{"compound": "Al5B20C2N23", "space_group": "No. 1", "system": "middle dopant pair", "method": "B3PW91", "computed widest gap in the density of states around EF [eV]": 2.419, "computed HOMO-LUMO gap [eV]": 1.773}
{"compound": "ZnPdSrGe2", "space_group": "No. 119", "method": "PBEsol", "mean density of states in a window of roughly ±0.4 eV centred on EF [states/eV per atom]": 0.334}
{"compound": "Bi2SnAu", "space_group": "No. 59", "system": "(100) surface plane, thickness t = 7.8 Å", "method": "optB88-vdW", "work function [eV]": 4.4}
{"compound": "NiPt2Ir2", "space_group": "No. 12", "method": "r2SCAN", "mean density of states in a window of roughly ±0.4 eV centred on EF [states/eV per atom]": 1.102, "spin polarisation in the vicinity of the Fermi level [%]": -5.45, "maximum atom-resolved spin moment [μ_B]": 0.834}
{"compound": "SnZnCa", "system": "slab cut parallel to the (001) plane, thickness: approx. 8 Å, indexing: ordered cell, substitution: La for outermost Ca", "method": "HSE06", "computed energy band gap [eV]": 0.0}
{"compound": "Pd7V", "space_group": "No. 139", "method": "SevenNet-l3i5 (machine-learned potential)", "elastic stiffness c44 [GPa]": 78.29, "Hill-averaged Poisson ratio": 0.354, "longitudinal acoustic velocity (polycrystalline average) [km s⁻¹]": 4.594, "speed of sound (shear waves, polycrystal) [km s⁻¹]": 2.186, "θD from elastic constants [K]": 295.7}
{"compound": "C1b RhMnSb", "system": "(110) surface plane, thickness t = 6.4 Å", "method": "vdW-DF2", "remark": "doubtful", "spin polarisation in the vicinity of the Fermi level [%]": -8.60}
{"compound": "Cu2AgPt", "space_group": "No. 123", "system": "(110) surface plane, thickness t = 5.9 Å", "method": "PBEsol", "remark": "doubtful", "mean density of states in a window of roughly ±0.2 eV centred on EF [states/eV per atom]": 0.419}
{"compound": "Cu2CoGeO5", "space_group": "C2/m", "method": "PET-OMat-S (machine-learned potential)", "bulk modulus B0 [GPa]": 101}
{"compound": "AuNbHf", "space_group": "No. 129", "system": "(100) surface plane, thickness t = 5.1 Å", "method": "HSE06", "work function [eV]": 3.7}
{"compound": "SrZn3", "space_group": "C2/m", "system": "(100) surface, 6.1 Å film", "method": "BEEF-vdW", "work function [eV]": 2.8}
{"compound": "In6PAs5", "space_group": "No. 146", "system": "neutral copper interstitial (Cu_i), pure-element reservoirs, 24-atom supercell", "method": "r2SCAN+D4", "formation energy E_f [eV]": 1.9}